* Cu (Fm-3m), interstitial I, I takes a site of Cu and pushes that atom out, under 1 bar of I2, if no compound forms: r²SCAN (remark: not checked against measurements; the small cell strains the interstitial, raising its energy) log10 of the solubility in I atoms per host atom (100 °C) -88.8, log10 of the solubility in I atoms per host atom (400 °C) -50.8, log10 of the solubility in I atoms per host atom (800 °C) -33.1
* cubic W (Im-3m, no. 229), I trapped at a vacancy, vacancies in equilibrium, under 1 bar of I2, if no compound forms: r²SCAN (remark: not checked against measurements) log10 of the solubility in I atoms per host atom (100 °C) -76.4, log10 of the solubility in I atoms per host atom (400 °C) -44.5, log10 of the solubility in I atoms per host atom (800 °C) -29.7
* tetragonal Al2Cu (I4/mcm, no. 140), I interstitial, under 1 bar of I2, if no compound forms: r²SCAN (remark: not checked against measurements; the small cell strains the interstitial, raising its energy) log10 of the solubility in I atoms per host atom (100 °C) -67.0, log10 of the solubility in I atoms per host atom (400 °C) -39.0, log10 of the solubility in I atoms per host atom (800 °C) -26.0